Calculated properties

Task: estimate the optB88-vdW//rev-vdW-DF2 result for SiH3SiH2* on (CH3)3CN-precovered Si-terminated t-MoSi2(112) (2.4 (CH3)3CN per nm²) (periodic surface cell of 1.65 square nanometres) (remark: the same calculation in rev-vdW-DF2 missed its lab check on clean surfaces; the clean surface's cell may differ in width).
Answer: shift in adsorption energy vs. the clean surface (positive if weaker) 0.45 eV

Q: What does RPBE//rev-vdW-DF2 give for RuCl4 adsorbed on Ru(0001) with an O precoverage of 9.8 nm⁻² (periodic surface cell of 1.02 square nanometres) (remark: the same calculation in rev-vdW-DF2 missed its lab check on clean surfaces; it may split as it lands)?
A: The shift in adsorption energy vs. the clean surface (positive if weaker) is 3.72 eV.

Task: estimate the RPBE//rev-vdW-DF2 result for MoH2Cp2 adsorbed on Mo(321) precovered with 10.8 H per nm² (periodic surface cell of 1.67 square nanometres) (remark: the same calculation in rev-vdW-DF2 missed its lab check on clean surfaces; an adsorbate's ring lies on the surface, and has nearly left its metal; it may split as it lands).
Answer: shift in adsorption energy vs. the clean surface (positive if weaker) 1.88 eV

Task: estimate the RPBE//rev-vdW-DF2 result for NbF5 adsorbed on Si-terminated NbSi2(10-12) precovered with 13.7 F per nm² (1.53 nm² cell) (remark: the same calculation in rev-vdW-DF2 missed its lab check on clean surfaces; the surface itself rearranges; an adsorbed state may be short-lived; it may split as it lands; a ligand has nearly left the adsorbed molecule; may include a further rebuilding of the surface; it binds differently on the clean surface).
Answer: shift in adsorption energy vs. the clean surface (positive if weaker) -0.48 eV

Task: estimate the rev-vdW-DF2 result for Co(iPr-dad)2 adsorbed on Co/Si-terminated CoSi(100) precovered with 3.8 I per nm² (1.56 nm² cell, iPr-dad: 1,4-diisopropyl-1,4-diazabutadiene) (remark: this method missed its lab check on clean surfaces; the search may have missed a lower arrangement of the layer; it binds differently on the clean surface).
Answer: shift in adsorption energy vs. the clean surface (positive if weaker) -0.17 eV

Task: estimate the optB88-vdW//rev-vdW-DF2 result for Rh(Me-amd)(CO)2 adsorbed on Rh(111) precovered with 15.9 Zn per nm² (1.57 nm² cell, Me-amd: N,N'-dimethylacetamidinate) (remark: the same calculation in rev-vdW-DF2 missed its lab check on clean surfaces; a ligand is bound by another atom than usual).
Answer: shift in adsorption energy vs. the clean surface (positive if weaker) 2.06 eV

Q: What does rev-vdW-DF2 give for SiH2I2 adsorbate on RuSi(110) in the CsCl structure, terminated by both Ru and Si, carrying 5.1 preadsorbed I per nm² (periodic surface cell of 0.97 square nanometres) (remark: this method missed its lab check on clean surfaces; it may split as it lands; it binds differently on the clean surface)?
A: The shift in adsorption energy vs. the clean surface (positive if weaker) is 1.35 eV.

Task: estimate the rev-vdW-DF2 result for adsorbed NH2NH on Ir(211) (cyclopentadienyl precoverage 1.6 nm⁻²) (periodic surface cell of 1.82 square nanometres) (remark: this method missed its lab check on clean surfaces; the clean surface's cell may differ in width).
Answer: shift in adsorption energy vs. the clean surface (positive if weaker) 0.26 eV

Task: estimate the rev-vdW-DF2 result for SiH2Cl2(ads) on TaSi2(10-12) (Si-term., 3.9 N(CH3)2/nm² preadsorbed) (periodic surface cell of 1.53 square nanometres) (remark: this method missed its lab check on clean surfaces; an adsorbed state may be short-lived; it may split as it lands; it binds differently on the clean surface).
Answer: shift in adsorption energy vs. the clean surface (positive if weaker) 0.52 eV

Task: estimate the r²SCAN+rVV10//rev-vdW-DF2 result for SiH2I2 adsorbed on silicon-terminated RhSi(011) with the MnP structure (lattice axes b < a < c) and a precoverage of 15.2 F per nm² (periodic surface cell of 1.58 square nanometres) (remark: the same calculation in rev-vdW-DF2 missed its lab check on clean surfaces; the surface itself rearranges; the layer rearranges into a lower form than its reference; an adsorbed state may be short-lived; it may split as it lands; the layer has a lower arrangement that the search missed; may include a further rebuilding of the surface; the layer is metastable; it binds differently on the clean surface).
Answer: shift in adsorption energy vs. the clean surface (positive if weaker) 0.42 eV

Task: estimate the RPBE//rev-vdW-DF2 result for SiHCl3/Si-terminated Mo3Si(110) with an N precoverage of 11.8 nm⁻² (periodic surface cell of 1.35 square nanometres) (remark: the same calculation in rev-vdW-DF2 missed its lab check on clean surfaces; the surface itself rearranges; the layer rearranges into a lower form than its reference; may include a further rebuilding of the surface; it binds differently on the clean surface).
Answer: shift in adsorption energy vs. the clean surface (positive if weaker) 0.05 eV

Task: estimate the RPBE//rev-vdW-DF2 result for Si2Cl6 adsorbed on Si-terminated CoSi2(111) precovered with 2.7 Me-amd per nm² (1.49 nm² cell, Me-amd: N,N'-dimethylacetamidinate) (remark: the same calculation in rev-vdW-DF2 missed its lab check on clean surfaces; the layer has a lower arrangement that the search missed; the clean surface's cell may differ in width).
Answer: shift in adsorption energy vs. the clean surface (positive if weaker) 0.35 eV